Relaxed structures from a DFT study of Ni on In's site at the perfect screw dislocation in InP (F-43m)

They can include metastable forms and reference structures, such as a clean host or a free molecule. Learned potentials proposed many of the starting structures, and made any amorphous part.

The defect in the dipole's cell (In287NiP288, net moment 1 μB), relaxed in r2SCAN:
576
Lattice="22.1075 -20.4519 2.0873 21.4886 20.4519 -2.0897 0 0 16.707" pbc="T T T"
In 31.322 10.637 -1.027
P 14.398 9.722 -0.792
P 28.898 9.84 -0.803
In 14.392 7.166 -0.702
P 26.498 6.416 -0.618
P 21.65 9.803 -0.574
In 16.806 10.59 -0.637
In 24.063 10.664 -0.619
P 16.804 13.147 -0.602
In 26.463 14.103 -0.641
P 19.252 6.375 -0.545
In 21.66 7.246 -0.528
P 24.054 13.225 -0.543
In 19.208 14.021 -0.512
In 19.284 3.823 -0.383
P 19.186 16.575 -0.348
In 21.585 17.457 -0.327
In 17.111 0.406 -0.04
In 42.369 0.416 0.026
In 24.283 0.47 0.027
P 21.495 20.004 -0.025
In 6.022 0.498 0.107
P 28.785 -0.217 0.189
In 31.235 0.559 0.164
P 26.752 -3.759 0.432
In 14.704 -3.073 0.415
P 5.917 3.038 0.417
In 37.406 3.75 0.446
In 29.125 -2.788 0.587
P 35.002 2.832 0.626
P 12.351 -4.047 0.74
In 8.325 3.852 0.68
In 12.287 -6.566 0.819
P 8.327 6.42 0.786
P 31.622 -7.196 0.865
In 32.533 7.194 0.912
P 10.745 9.786 1.021
P 32.54 9.763 1.024
In 10.744 7.219 1.133
P 9.84 -7.255 1.181
In 34.022 -6.359 1.242
P 30.092 6.434 1.232
P 33.978 -3.766 1.348
In 30.059 3.885 1.287
In 13.17 10.592 1.252
In 27.694 10.69 1.318
P 13.231 2.892 1.382
P 15.616 6.338 1.422
P 27.697 13.254 1.41
P 11.155 -0.613 1.524
P 27.717 2.742 1.523
In 18.026 7.202 1.528
In 25.289 7.256 1.477
P 18.019 9.76 1.467
P 25.284 9.818 1.458
In 20.428 10.63 1.517
In 15.579 14.003 1.47
P 4.945 -3.788 1.642
In 36.42 -3.028 1.639
In 7.343 -2.879 1.564
In 15.629 3.779 1.584
P 22.874 6.404 1.566
P 20.417 13.187 1.575
In 22.826 14.055 1.565
P 20.496 2.965 1.734
In 22.897 3.847 1.716
P 22.792 16.609 1.744
P 36.23 -0.483 1.981
In 13.465 0.383 2.007
P 18.215 -0.465 2.116
P 25.663 -0.268 2.103
In 20.611 0.42 2.062
In 38.674 0.384 2.091
In 2.383 0.455 2.083
Ni 27.782 0.538 2.057
P 7.239 -0.356 2.173
P 20.805 -17.487 2.404
In 23.205 -16.598 2.413
P 23.156 -3.783 2.399
In 18.288 -3.015 2.389
P 15.888 -3.895 2.529
In 25.557 -2.832 2.471
P 38.641 2.923 2.501
In 4.716 3.878 2.523
P 23.18 -14.042 2.565
In 18.329 -13.255 2.605
In 25.587 -13.171 2.646
In 20.742 -9.807 2.616
P 20.748 -7.244 2.562
In 23.157 -6.348 2.573
P 15.917 -14.136 2.708
P 18.333 -10.692 2.668
P 25.588 -10.609 2.675
P 28.002 -7.168 2.731
In 15.892 -6.452 2.667
P 30.451 -3.737 2.725
In 11.04 -3.021 2.699
In 27.995 -9.729 2.82
P 9.552 3.126 2.841
In 33.749 3.752 2.817
In 13.476 -9.871 2.884
P 13.487 -7.313 2.921
In 30.421 -6.312 2.916
P 33.77 6.323 2.946
In 31.174 0.547 3.109
In 9.487 0.59 3.091
In 31.325 10.652 3.148
P 35.281 -7.304 3.304
In 8.627 -6.338 3.314
P 11.981 6.351 3.274
P 31.31 3.087 3.354
In 11.988 3.778 3.394
In 28.903 7.257 3.364
P 14.379 9.764 3.388
P 28.905 9.821 3.379
P 8.664 -3.762 3.515
In 32.818 -2.999 3.54
P 26.518 6.328 3.521
In 14.392 7.2 3.478
In 16.796 10.606 3.54
In 26.46 14.091 3.528
In 26.541 3.736 3.623
P 19.242 6.356 3.633
In 21.65 7.232 3.646
P 21.646 9.79 3.603
In 24.059 10.651 3.557
P 16.787 13.166 3.573
P 24.053 13.211 3.631
P 37.675 -3.893 3.697
P 16.855 2.919 3.721
In 19.196 14.032 3.667
In 3.703 -2.953 3.777
In 40.075 -3.018 3.835
P 28.841 -0.408 3.843
P 24.109 2.984 3.814
In 19.264 3.798 3.794
P 19.165 16.588 3.834
In 21.568 17.468 3.856
P 39.99 -0.468 4.109
P 21.847 -0.443 4.149
In 16.907 0.382 4.14
In 24.241 0.434 4.103
P 3.535 -0.418 4.162
In 35.201 0.378 4.222
In 42.384 0.417 4.161
In 5.907 0.455 4.249
P 21.459 20.015 4.162
P 14.465 -0.486 4.253
P 24.424 -17.451 4.481
In 19.564 -16.651 4.513
P 19.506 -3.871 4.484
In 21.906 -2.987 4.46
In 19.523 -6.425 4.645
P 26.746 -3.778 4.594
In 14.636 -3.033 4.59
P 5.942 3.019 4.596
In 37.409 3.773 4.639
P 19.548 -14.092 4.677
P 26.8 -14.018 4.74
In 21.956 -13.21 4.659
P 21.953 -10.65 4.706
In 24.363 -9.773 4.748
P 17.118 -7.303 4.738
P 24.36 -7.213 4.68
In 29.14 -2.86 4.69
P 32.875 -0.596 4.726
In 14.699 -13.291 4.831
In 17.115 -9.86 4.769
In 26.767 -6.335 4.785
P 35.006 2.89 4.835
In 29.208 -13.165 4.928
P 14.709 -10.735 4.926
P 29.206 -10.609 4.923
P 12.195 -3.782 4.889
In 8.324 3.966 4.903
P 31.632 -7.242 5.046
In 12.229 -6.378 4.987
P 8.313 6.5 4.978
In 32.54 7.204 5.082
In 31.626 -9.801 5.158
P 10.747 9.797 5.206
P 32.545 9.77 5.193
In 10.752 7.233 5.311
P 9.831 -7.229 5.361
In 34.079 -6.557 5.406
P 30.126 6.399 5.426
P 34.14 -4.039 5.487
In 30.12 3.829 5.525
In 13.169 10.598 5.471
In 27.682 10.683 5.485
P 13.213 2.831 5.594
P 15.607 6.316 5.593
In 25.3 7.209 5.623
P 18.015 9.755 5.636
P 25.285 9.781 5.616
P 27.678 13.241 5.587
In 7.366 -2.926 5.714
P 22.876 6.391 5.734
In 18.018 7.193 5.702
In 20.426 10.628 5.689
P 20.421 13.188 5.744
In 15.577 13.993 5.667
In 22.831 14.06 5.735
P 4.953 -3.806 5.811
In 36.491 -3.073 5.812
P 27.722 2.988 5.774
In 15.615 3.75 5.77
P 20.501 2.961 5.905
In 22.904 3.837 5.89
P 22.805 16.618 5.909
In 27.805 0.44 6.048
In 9.463 0.552 6.045
P 18.217 -0.478 6.207
P 36.543 -0.531 6.166
P 25.403 -0.41 6.25
In 20.608 0.415 6.192
P 7.123 -0.418 6.301
In 38.881 0.399 6.262
In 2.366 0.454 6.294
In 13.361 0.347 6.439
In 18.274 -3.022 6.545
P 20.8 -17.49 6.572
In 23.2 -16.606 6.582
P 23.113 -3.831 6.584
In 25.516 -2.944 6.642
P 23.179 -14.049 6.738
P 20.731 -7.261 6.745
P 15.877 -3.908 6.659
P 38.675 2.927 6.669
In 4.711 3.877 6.674
In 18.329 -13.251 6.783
In 25.586 -13.174 6.823
P 25.58 -10.617 6.849
In 20.736 -9.818 6.796
In 15.89 -6.463 6.824
In 23.138 -6.384 6.754
P 15.919 -14.12 6.898
P 18.327 -10.692 6.852
P 27.986 -7.202 6.9
P 30.413 -3.796 6.866
In 13.477 -9.869 7.018
In 27.992 -9.76 6.991
P 13.477 -7.31 7.016
P 32.938 -0.619 6.988
P 9.541 2.989 6.972
In 33.731 3.776 7.027
In 30.401 -6.354 7.079
In 11.044 -3.13 7.131
P 33.764 6.344 7.129
In 31.322 10.638 7.325
In 8.606 -6.361 7.504
In 32.84 -3.135 7.46
In 11.94 3.779 7.549
P 11.965 6.347 7.45
In 28.898 7.285 7.516
P 28.898 9.838 7.547
P 35.271 -7.298 7.563
P 11.156 -0.613 7.615
P 31.336 2.98 7.597
P 14.395 9.722 7.563
P 8.614 -3.801 7.727
P 26.502 6.401 7.725
In 14.391 7.165 7.653
In 16.803 10.591 7.718
In 24.069 10.65 7.717
In 26.463 14.1 7.708
P 19.256 6.372 7.806
In 21.666 7.24 7.819
P 21.653 9.797 7.775
P 16.8 13.148 7.753
P 24.056 13.214 7.801
In 19.205 14.022 7.842
P 37.666 -3.904 7.921
In 3.719 -2.94 7.944
P 16.889 2.932 7.901
In 26.518 3.841 7.873
In 40.063 -3.023 8.033
P 24.109 2.994 8
In 19.286 3.819 7.968
P 19.183 16.576 8.008
In 21.583 17.458 8.028
In 35.146 0.345 8.144
P 3.62 -0.4 8.338
P 21.777 -0.438 8.335
P 28.909 -0.418 8.26
In 17.115 0.404 8.309
In 24.17 0.449 8.298
P 21.492 20.005 8.328
P 14.78 -0.531 8.402
P 39.983 -0.478 8.365
In 42.368 0.416 8.376
In 6.021 0.498 8.461
In 31.245 0.548 8.543
In 21.879 -2.984 8.636
P 24.415 -17.448 8.659
In 19.584 -16.635 8.691
P 19.477 -3.866 8.658
In 21.964 -13.21 8.833
In 19.506 -6.422 8.823
P 26.75 -3.801 8.775
In 14.703 -3.073 8.767
P 5.916 3.038 8.771
In 37.408 3.749 8.798
P 19.558 -14.083 8.852
P 26.802 -14.016 8.918
P 21.957 -10.653 8.883
In 17.103 -9.852 8.949
In 24.365 -9.781 8.928
P 17.097 -7.292 8.918
P 24.359 -7.225 8.859
In 29.16 -2.917 8.872
In 14.692 -13.262 9.013
In 26.768 -6.353 8.961
P 35.008 2.829 8.979
In 8.325 3.854 9.035
In 29.204 -13.142 9.139
P 14.686 -10.697 9.103
P 29.21 -10.587 9.114
P 12.351 -4.047 9.092
P 8.326 6.422 9.142
P 31.626 -7.211 9.227
In 12.287 -6.566 9.171
In 31.636 -9.78 9.344
In 32.555 7.229 9.268
P 10.74 9.793 9.389
P 32.552 9.791 9.379
P 9.839 -7.254 9.533
In 10.742 7.224 9.493
In 34.026 -6.372 9.597
P 30.117 6.496 9.594
In 13.169 10.589 9.61
P 33.991 -3.78 9.7
P 13.234 2.892 9.737
In 30.126 3.964 9.664
In 27.697 10.695 9.668
P 15.619 6.337 9.776
In 25.288 7.268 9.817
P 18.022 9.758 9.819
P 25.285 9.828 9.802
P 27.699 13.26 9.761
In 15.577 14.001 9.827
In 7.343 -2.88 9.916
P 11.16 -0.612 9.878
In 15.633 3.778 9.939
P 22.879 6.402 9.916
In 18.03 7.2 9.88
In 20.431 10.628 9.866
P 20.419 13.185 9.926
In 22.829 14.051 9.911
P 4.945 -3.791 9.994
In 36.43 -3.032 9.994
P 27.746 3.013 9.963
P 20.499 2.964 10.089
In 22.898 3.846 10.076
P 22.793 16.607 10.095
P 36.252 -0.486 10.329
In 27.712 0.457 10.342
P 25.341 -0.416 10.432
In 13.472 0.383 10.362
In 20.603 0.421 10.425
In 38.69 0.386 10.44
In 2.381 0.456 10.436
P 18.211 -0.467 10.471
P 7.239 -0.357 10.526
In 18.287 -3.016 10.744
P 20.803 -17.487 10.754
In 23.204 -16.599 10.765
P 23.101 -3.836 10.75
In 25.502 -2.951 10.811
P 23.179 -14.044 10.918
P 20.725 -7.266 10.915
In 23.131 -6.388 10.925
P 15.887 -3.892 10.883
P 38.648 2.925 10.852
In 4.716 3.881 10.877
In 18.327 -13.261 10.958
In 25.586 -13.173 11
P 18.325 -10.7 11.021
P 25.586 -10.612 11.029
In 20.733 -9.824 10.969
In 15.895 -6.447 11.02
P 15.916 -14.138 11.061
P 27.999 -7.174 11.086
P 30.451 -3.743 11.078
In 11.043 -3.019 11.053
In 13.487 -9.857 11.237
In 27.993 -9.733 11.174
P 9.553 3.126 11.194
In 33.786 3.771 11.175
P 13.49 -7.302 11.275
In 30.418 -6.318 11.272
P 33.785 6.34 11.299
In 9.488 0.589 11.443
In 31.267 0.589 11.493
In 31.333 10.67 11.504
P 11.983 6.352 11.628
P 35.278 -7.306 11.666
In 8.63 -6.334 11.667
P 31.352 3.125 11.726
In 11.989 3.779 11.748
In 28.907 7.294 11.726
P 14.382 9.763 11.743
P 28.91 9.852 11.737
In 14.395 7.199 11.831
P 8.667 -3.759 11.867
In 32.829 -3.017 11.883
P 26.499 6.438 11.906
In 16.799 10.605 11.892
In 24.061 10.657 11.906
P 16.789 13.165 11.928
In 26.462 14.093 11.881
In 26.517 3.884 12.028
P 19.246 6.355 11.986
In 21.653 7.234 11.998
P 21.649 9.792 11.954
P 24.055 13.216 11.981
In 19.199 14.031 12.02
P 37.672 -3.895 12.058
In 3.704 -2.954 12.129
P 16.859 2.918 12.076
In 40.073 -3.018 12.193
P 24.12 3.006 12.177
In 19.267 3.797 12.152
P 19.165 16.588 12.189
In 21.569 17.466 12.209
P 39.991 -0.468 12.467
P 3.534 -0.418 12.515
P 21.825 -0.438 12.526
P 29.03 -0.331 12.461
In 16.918 0.383 12.504
In 42.385 0.418 12.518
In 24.203 0.464 12.518
P 21.46 20.014 12.518
P 14.474 -0.484 12.611
In 35.255 0.383 12.574
In 5.907 0.456 12.601
P 24.423 -17.449 12.835
P 19.503 -3.87 12.841
In 21.902 -2.985 12.822
In 19.57 -16.65 12.867
P 26.739 -3.773 12.948
In 14.641 -3.03 12.946
P 5.942 3.02 12.949
P 19.551 -14.091 13.031
In 21.958 -13.21 13.013
P 24.358 -7.214 13.034
In 19.522 -6.424 13.002
In 29.133 -2.856 13.031
P 32.944 -0.611 13.047
In 37.429 3.78 12.994
P 26.8 -14.015 13.096
P 21.954 -10.65 13.06
In 17.12 -9.856 13.124
In 24.363 -9.773 13.104
P 17.118 -7.3 13.093
In 26.764 -6.33 13.138
In 14.712 -13.281 13.186
P 12.199 -3.775 13.244
P 35.031 2.892 13.189
In 29.207 -13.159 13.285
P 14.716 -10.727 13.28
P 29.203 -10.601 13.282
In 12.235 -6.369 13.342
In 8.325 3.967 13.256
P 8.314 6.502 13.331
P 31.615 -7.211 13.422
In 32.546 7.214 13.433
In 31.618 -9.779 13.522
P 32.55 9.78 13.547
P 10.748 9.803 13.558
P 9.836 -7.214 13.716
In 10.752 7.237 13.663
In 34.074 -6.558 13.767
P 30.13 6.42 13.779
In 13.171 10.6 13.825
In 27.683 10.697 13.845
P 34.127 -4.04 13.852
P 13.214 2.829 13.946
In 30.122 3.853 13.879
P 15.609 6.315 13.945
P 27.68 13.252 13.945
In 25.28 7.261 14.006
P 18.019 9.755 13.988
P 25.277 9.821 13.986
In 20.429 10.629 14.042
In 15.578 13.993 14.021
In 7.367 -2.924 14.067
P 27.713 3.051 14.132
In 15.616 3.749 14.124
P 22.871 6.405 14.094
In 18.02 7.193 14.054
P 20.424 13.188 14.096
In 22.834 14.06 14.088
P 4.955 -3.804 14.164
In 36.484 -3.075 14.172
In 22.901 3.851 14.249
P 20.503 2.964 14.265
P 22.807 16.618 14.262
In 9.463 0.552 14.396
P 36.551 -0.534 14.54
P 18.232 -0.472 14.578
P 25.436 -0.379 14.624
In 20.627 0.42 14.585
In 38.887 0.399 14.626
In 2.367 0.454 14.648
In 27.833 0.531 14.564
P 7.123 -0.417 14.653
In 13.361 0.346 14.793
P 20.802 -17.488 14.927
In 23.202 -16.603 14.937
P 23.122 -3.817 14.94
In 18.281 -3.017 14.906
P 15.883 -3.904 15.016
In 25.522 -2.917 15.001
P 38.682 2.928 15.028
In 4.712 3.879 15.027
P 23.182 -14.045 15.093
In 18.336 -13.245 15.139
P 20.737 -7.253 15.1
In 23.144 -6.371 15.108
In 25.589 -13.167 15.179
P 18.333 -10.686 15.207
P 25.583 -10.608 15.206
In 20.741 -9.811 15.151
In 15.896 -6.459 15.18
P 15.928 -14.114 15.254
In 27.993 -9.742 15.349
P 27.981 -7.179 15.26
P 30.366 -3.707 15.262
P 32.923 -0.607 15.306
P 9.542 2.989 15.323
In 13.483 -9.863 15.372
P 13.482 -7.304 15.371
In 33.742 3.781 15.371
In 30.379 -6.29 15.452
In 11.045 -3.128 15.485
P 33.766 6.345 15.478
In 32.824 -3.117 15.815
P 11.968 6.345 15.798
P 35.271 -7.296 15.92
In 8.608 -6.355 15.86
P 31.345 2.985 15.936
In 11.94 3.778 15.899
In 28.895 7.289 15.872
P 11.155 -0.611 15.968
P 8.616 -3.796 16.083
In 26.517 3.858 16.244
P 37.663 -3.905 16.278
In 3.721 -2.94 16.297
P 16.887 2.934 16.256
In 40.061 -3.023 16.388
P 24.11 3.005 16.351
In 35.129 0.35 16.5
P 39.983 -0.48 16.729
P 3.621 -0.4 16.691
P 21.856 -0.415 16.714
P 14.778 -0.531 16.758
P 24.416 -17.448 17.013
In 19.59 -16.632 17.047
P 19.496 -3.853 17.015
In 21.9 -2.963 17.001
P 19.563 -14.079 17.208
In 21.969 -13.202 17.189
P 21.963 -10.644 17.237
P 24.368 -7.206 17.214
In 19.517 -6.411 17.18
P 26.804 -14.014 17.272
In 17.108 -9.846 17.304
In 24.37 -9.765 17.284
P 17.107 -7.285 17.274
In 26.772 -6.319 17.324
In 14.695 -13.259 17.367
In 29.206 -13.139 17.492
P 14.69 -10.694 17.458
P 29.211 -10.582 17.467
In 31.635 -9.769 17.692
